Computed values

AlN (P63mc), wurtzite structure, under a constant hydrostatic pressure of 4 GPa, in tension along [0001], other stresses relaxed, stress and strain counted from the hydrostatic state | RPBE | true stress at 15% elongation 40.3 GPa | true stress at 16.2% elongation 40.5 GPa | true stress at 17.5% elongation 40.2 GPa | true stress at 20% elongation 36.3 GPa
W (Im3̄m, #229), relaxed [100] tensile loading at a fixed hydrostatic pressure of −2 GPa, stress and strain measured from equilibrium at that pressure | RPBE | true stress at 1% elongation 3.88 GPa | true stress at 2.5% elongation 9.13 GPa | true stress at 5% elongation 16.3 GPa | true stress at 7.5% elongation 22.0 GPa | true stress at 10% elongation 25.4 GPa | true stress at 12.5% elongation 26.5 GPa
Ru (P6₃/mmc, #194), [101̄1] tensile deformation with full transverse and shear relaxation | RPBE | true stress at 1% elongation 4.40 GPa | true stress at 2.5% elongation 10.5 GPa | true stress at 5% elongation 18.8 GPa | true stress at 7.5% elongation 24.2 GPa | true stress at 8.8% elongation 25.6 GPa | true stress at 9.6% elongation 26.1 GPa
CoSi₂ (Fm3̄m, #225), fluorite structure, [100] tension at a constant hydrostatic pressure of 4 GPa, other stress components relaxed, stress and strain relative to the hydrostatic state | r2SCAN meta-GGA (remark: run without spin, though a magnetic state lies lower at the highest stress) | true stress at 1% elongation 1.47 GPa | true stress at 2.5% elongation 3.45 GPa | true stress at 5% elongation 6.47 GPa | true stress at 7.5% elongation 9.27 GPa | true stress at 10% elongation 11.8 GPa | true stress at 12.5% elongation 14.0 GPa
LiNbO3 (R3c), LiNbO3-type structure, in uniaxial strain normal to (11-20), lateral lattice held | RPBE | true stress at 1.2% elongation 1.81 GPa | true stress at 3% elongation 4.04 GPa | true stress at 4.5% elongation 5.17 GPa | true stress at 5.2% elongation 5.38 GPa | true stress at 6% elongation 5.30 GPa | true stress at 9% elongation 4.95 GPa
CdTe (F4̄3m, #216), [110] tensile deformation with full transverse and shear relaxation | r2SCAN meta-GGA | true stress at 15% elongation 4.28 GPa | true stress at 17.5% elongation 4.62 GPa | true stress at 20% elongation 4.83 GPa | true stress at 22.5% elongation 4.91 GPa | true stress at 23.8% elongation 4.93 GPa | true stress at 25% elongation 4.91 GPa
C (Fd3̄m, #227), ordered substitutional alloy with Sn occupying 1/16 of the C sites, F4̄3m C₁₅Sn cell, zero net charge, [111] tensile loading, transverse and shear stresses relaxed | DFT (PBEsol) | true stress at 6.2% elongation 18.0 GPa | true stress at 7.5% elongation 15.5 GPa
Si (Fd3̄m, #227), ordered substitutional alloy with C occupying 1/8 of the Si sites, P4̄3m Si₇C cell, zero net charge, [111] tensile loading, transverse and shear stresses relaxed | r2SCAN meta-GGA | true stress at 1% elongation 2.29 GPa | true stress at 2.5% elongation 5.58 GPa | true stress at 5% elongation 10.6 GPa | true stress at 7.5% elongation 14.8 GPa | true stress at 10% elongation 18.1 GPa | true stress at 11.8% elongation 18.9 GPa
Rh (Fm3̄m, #225), [110] tensile deformation with full transverse and shear relaxation | RPBE | true stress at 11.2% elongation 17.7 GPa | true stress at 12.5% elongation 16.9 GPa
TiN (Fm3̄m, #225), [100] tensile deformation with full transverse and shear relaxation | RPBE (remark: past the first instability in r2SCAN) | true stress at 10% elongation 27.1 GPa | true stress at 12.5% elongation 28.4 GPa | true stress at 15% elongation 28.2 GPa | true stress at 17.5% elongation 27.3 GPa
LiTaO3 (R3c), LiNbO3-type structure, in tension along [2-1-10], other stresses relaxed | DFT (PBEsol) | true stress at 10% elongation 12.0 GPa | true stress at 12.5% elongation 11.7 GPa
Ga₂O₃ (C2/m, #12), isostructural with β-Ga2O3, a > c > b, 104° between a and c, [010] tensile strain under uniaxial stress conditions | DFT (PBEsol) (remark: past the first instability in r2SCAN) | true stress at 10% elongation 19.0 GPa | true stress at 12.5% elongation 21.4 GPa | true stress at 15% elongation 22.8 GPa | true stress at 16.1% elongation 23.0 GPa | true stress at 17.5% elongation 22.8 GPa | true stress at 20% elongation 20.0 GPa
BN (F-43m), in tension along [111], other stresses relaxed | r2SCAN meta-GGA | true stress at 10% elongation 55.2 GPa | true stress at 10.6% elongation 54.0 GPa | true stress at 11.2% elongation 51.9 GPa | true stress at 12.5% elongation 34.0 GPa
NiSi (Pnma, #62), MnP structure with b < a < c, strained uniaxially along the (100) normal, no lateral cell relaxation | r2SCAN meta-GGA (remark: not well converged with the k-mesh, so an early peak may not be real) | true stress at 18% elongation 28.4 GPa | true stress at 21% elongation 28.9 GPa | true stress at 24% elongation 28.5 GPa | true stress at 27% elongation 26.7 GPa
Ta (Im-3m), in tension along [211], other stresses relaxed | RPBE | true stress at 15% elongation 13.9 GPa | true stress at 16.2% elongation 13.9 GPa | true stress at 16.6% elongation 13.9 GPa
GaN (P6₃mc, #186), WZ structure, constant hydrostatic P = 4 GPa, tension ∥ [21̄1̄0], other σ_ij relaxed, σ and ε referenced to the hydrostatic state at P | DFT (PBEsol) | true stress at 1% elongation 2.86 GPa | true stress at 2.5% elongation 6.95 GPa | true stress at 5% elongation 13.3 GPa | true stress at 7.5% elongation 18.9 GPa | true stress at 10% elongation 23.8 GPa | true stress at 12.5% elongation 28.0 GPa
ZnO (P6₃mc, #186), wurtzite, uniaxial tension along [21̄1̄0], all other stress components relaxed | RPBE | true stress at 1% elongation 1.13 GPa | true stress at 2.5% elongation 2.86 GPa | true stress at 5% elongation 5.57 GPa | true stress at 7.5% elongation 8.17 GPa | true stress at 10% elongation 10.6 GPa | true stress at 12.5% elongation 12.7 GPa
Mo (Im3̄m, #229), [110] tensile deformation with full transverse and shear relaxation | RPBE (remark: past the first instability in r2SCAN) | true stress at 37.5% elongation 38.3 GPa
SiO2 (P3121), α-quartz structure, in tension along [10-1-1], other stresses relaxed | DFT (PBEsol) (remark: the indices depend on the axes' setting, which may be turned 180° about c from the usual one) | true stress at 1% elongation 1.11 GPa | true stress at 2.5% elongation 2.72 GPa | true stress at 3.1% elongation 3.32 GPa | true stress at 3.8% elongation 3.65 GPa | true stress at 4.1% elongation 3.83 GPa | true stress at 4.4% elongation 3.71 GPa
MgO (Fm-3m), in tension along [110], other stresses relaxed | RPBE (remark: past the first instability in r2SCAN) | true stress at 32.5% elongation 26.0 GPa
RuAl (Pm3̄m, #221), [111] tensile deformation with full transverse and shear relaxation | DFT (PBEsol) (remark: past the first instability in r2SCAN) | true stress at 15% elongation 24.1 GPa | true stress at 17.5% elongation 24.3 GPa | true stress at 20% elongation 24.0 GPa | true stress at 22.5% elongation 23.9 GPa | true stress at 25% elongation 24.1 GPa | true stress at 27.5% elongation 24.0 GPa
Al (Fm3̄m, #225), uniaxial tension along [100] superimposed on a constant hydrostatic pressure of 8 GPa, other stress components relaxed, stress and strain relative to the hydrostatic state | RPBE (remark: past the first instability in r2SCAN) | true stress at 47.5% elongation 19.3 GPa | true stress at 50% elongation 19.1 GPa
Si3N4 (P63/m), β-Si3N4-type structure, in uniaxial strain normal to (11-20), lateral lattice held | RPBE | true stress at 18% elongation 49.6 GPa | true stress at 19.3% elongation 49.9 GPa | true stress at 21% elongation 49.2 GPa | true stress at 24% elongation 36.9 GPa
Cu (Fm3̄m, #225), [221] tensile deformation with full transverse and shear relaxation | RPBE | true stress at 10% elongation 3.79 GPa
Co (P6₃/mmc, #194), uniaxial tension along [21̄1̄0] superimposed on a constant hydrostatic pressure of 4 GPa, other stress components relaxed, stress and strain relative to the hydrostatic state | RPBE | true stress at 8.1% elongation 9.61 GPa | true stress at 8.8% elongation 9.38 GPa | true stress at 10% elongation 8.70 GPa
WSi₂ (I4/mmm, #139), C11b-type, [100] tensile loading, transverse and shear stresses relaxed | r2SCAN meta-GGA | true stress at 1% elongation 4.09 GPa | true stress at 2.5% elongation 9.79 GPa | true stress at 5% elongation 18.2 GPa | true stress at 7.5% elongation 25.5 GPa | true stress at 10% elongation 31.8 GPa | true stress at 12.5% elongation 37.0 GPa
NiAl (Pm3̄m, #221), uniaxial tension along [100] superimposed on a constant hydrostatic pressure of 8 GPa, other stress components relaxed, stress and strain relative to the hydrostatic state | DFT (PBEsol) (remark: past the first instability in r2SCAN) | true stress at 55% elongation 50.0 GPa | true stress at 57.5% elongation 50.8 GPa | true stress at 60% elongation 51.2 GPa | true stress at 62.5% elongation 51.2 GPa | true stress at 65% elongation 51.0 GPa | true stress at 67.5% elongation 50.3 GPa
GaAs (F4̄3m, #216), [210] tensile deformation with full transverse and shear relaxation | DFT (PBEsol) | true stress at 25% elongation 11.8 GPa
TaN (P6̄m2, #187), WC-type phase, hydrostatically compressed to 8 GPa, then stretched along [0001], other stresses kept at their preload values, stress and strain measured from the preloaded state | DFT (PBEsol) (remark: past the first instability in r2SCAN) | true stress at 17.5% elongation 100.6 GPa | true stress at 20% elongation 108.8 GPa | true stress at 22.5% elongation 115.6 GPa | true stress at 25% elongation 121.1 GPa | true stress at 27.5% elongation 125.4 GPa | true stress at 30% elongation 127.8 GPa
Ir (Fm3̄m, #225), relaxed [111] tensile loading at a fixed hydrostatic pressure of −2 GPa, stress and strain measured from equilibrium at that pressure | r2SCAN meta-GGA | true stress at 1% elongation 6.30 GPa | true stress at 2.5% elongation 14.9 GPa | true stress at 5% elongation 26.9 GPa
SiC (P63mc), 4H polytype, in tension along [0001], other stresses relaxed | r2SCAN meta-GGA | true stress at 15% elongation 48.3 GPa | true stress at 16.2% elongation 47.8 GPa | true stress at 17.5% elongation 46.5 GPa
Al₂O₃ (R3̄c, #167), corundum lattice, loaded perpendicular to (0001) at constant lateral cell dimensions | DFT (PBEsol) | true stress at 1.2% elongation 5.49 GPa | true stress at 3% elongation 13.3 GPa | true stress at 6% elongation 25.5 GPa | true stress at 9% elongation 36.4 GPa | true stress at 12% elongation 46.1 GPa